First-principles data

Q: What does r2SCAN+D3(BJ) give for neutral V(S) (site 2 of 6) in NbS6Te2W3 (Cm, no. 8) (pure-element reservoirs, 24-atom supercell)?
A: The energy of formation is 3.58 eV.

Q: What does MACE-MPA-0 (machine-learned potential) give for a neutral Fe-on-Mn antisite in HfZrMnFe (F-43m) (32-atom cell, from the pure elements)?
A: The energy of formation is -0.30 eV.

Task: estimate the r2SCAN result for neutral V(Te) (site 6 of 10) in CdMgTe10Zn8 (P1, no. 1) (pure-element reservoirs, 40-atom supercell).
Answer: energy of formation 3.53 eV

Task: estimate the PET-OMat-S (machine-learned potential) result for neutral Ag(Pt) in AgPtY2 (P4/mmm, no. 123) (pure-element reservoirs, 32-atom supercell).
Answer: energy of formation 1.72 eV

Task: estimate the HSE06 result for neutral Hg(Cu) in AgCuHgSnTe4 (I-4, no. 82) (pure-element reservoirs, 32-atom supercell) (remark: doubtful: it includes the strain energy of another functional's geometry).
Answer: energy of formation 0.62 eV

Task: estimate the LDA result for a neutral Bi vacancy in YGeBi (Cmcm) (30-atom cell, from the pure elements) (remark: doubtful: it includes the strain energy of another functional's geometry).
Answer: energy of formation -0.08 eV

Task: estimate the PBEsol result for neutral V(Zn) in Mg4Zn3 (P6/mmm, no. 191) (supercell size: 42 atoms, chemical potential limit: Zn-rich).
Answer: energy of formation 0.81 eV

Q: What does HSE06 give for neutral V(Y) (site 2 of 4) in CoIn3Y8 (P63mc, no. 186) (pure-element reservoirs, 24-atom supercell) (remark: doubtful: it includes the strain energy of another functional's geometry)?
A: The energy of formation is 2.44 eV.

Task: estimate the TM result for a neutral Sr vacancy (11-fold site) in SrGe2 (Pnma) (24-atom cell, Ge-rich) (remark: doubtful: it includes the strain energy of another functional's geometry).
Answer: energy of formation 2.54 eV

Task: estimate the PET-OMat-S (machine-learned potential) result for neutral In(K) in As2InK2Na (C2/c, no. 15) (pure-element reservoirs, 24-atom supercell).
Answer: energy of formation 1.19 eV

Task: estimate the MS-B86bl result for a neutral Al vacancy (next to 4 Rh and 4 Ru) in Ru2RhAl3 (P4/mmm) (24-atom cell, from the pure elements) (remark: doubtful: it includes the strain energy of another functional's geometry).
Answer: energy of formation 4.60 eV

Task: estimate the HSE06 result for a neutral Cu interstitial in KCaCl3 (Cmcm) (30-atom cell, from the pure elements) (remark: doubtful: it includes the strain energy of another functional's geometry).
Answer: energy of formation 4.12 eV

Q: What does r2SCAN give for neutral Ru(Ti) (site 1 of 3) in Ru6TaTi5 (Immm, no. 71) (pure-element reservoirs, 24-atom supercell)?
A: The energy of formation is 2.75 eV.

Task: estimate the TM result for neutral Ca(Ir) in BaCaIr2N2 (P-4m2, no. 115) (pure-element reservoirs, 24-atom supercell) (remark: doubtful: it includes the strain energy of another functional's geometry).
Answer: energy of formation 0.76 eV

Q: What does AM05 give for neutral C(i) in GaSiSr (I41md, no. 109) (pure-element reservoirs, 30-atom supercell) (remark: doubtful: it includes the strain energy of another functional's geometry)?
A: The energy of formation is 2.08 eV.

Q: What does HSE06 give for neutral V(Ga) in CuGaPt2 (P4/mmm, no. 123) (pure-element reservoirs, 32-atom supercell) (remark: doubtful: it includes the strain energy of another functional's geometry)?
A: The energy of formation is 2.92 eV.

Task: estimate the BLYP result for neutral V(S) (site 1 of 3) in Cd3MgS3Se (P3m1, no. 156) (pure-element reservoirs, 32-atom supercell) (remark: doubtful: it includes the strain energy of another functional's geometry).
Answer: energy of formation 3.33 eV

Task: estimate the r2SCAN+rVV10 result for neutral Ni(Ge) in GeNiY (Pnma, no. 62) (pure-element reservoirs, 24-atom supercell).
Answer: energy of formation 2.05 eV

Task: estimate the r2SCAN result for a neutral Sr-on-Ba antisite (next to 4 Ba and 4 Sr) in Ba5Sr4 (I4/mmm) (27-atom cell, Ba-rich).
Answer: energy of formation -0.02 eV

Q: What does r2SCAN give for a neutral Se vacancy (site 2 of 2) in Ag2NiCr2Se6 (C2/m) (33-atom cell, from the pure elements)?
A: The energy of formation is 1.83 eV.

Task: estimate the r2SCAN+D3(BJ) result for neutral Sn(Hf) (next to 5 Se and 1 Te) in Hf2Se5SnTe (Cm, no. 8) (pure-element reservoirs, 27-atom supercell).
Answer: energy of formation 3.45 eV

Q: What does r2SCAN give for neutral V(P) (next to 4 Ga) in Ga5In3P2Sb6 (Pmm2, no. 25) (pure-element reservoirs, 32-atom supercell)?
A: The energy of formation is 2.35 eV.

Task: estimate the r2SCAN result for neutral Ar(i) in As3CsMg2Zn2 (P-4m2, no. 115) (pure-element reservoirs, 32-atom supercell).
Answer: energy of formation 2.50 eV

Q: What does PBEsol give for neutral Al(Zr) in AlTi3Zr2 (P-62c, no. 190) (pure-element reservoirs, 36-atom supercell)?
A: The energy of formation is -0.15 eV.